Simulation summary

With GGA-PBEsol, we obtain for a neutral C interstitial in TaC (space group P63mc) (32-atom cell, C-rich) a formation energy of 1.81 eV.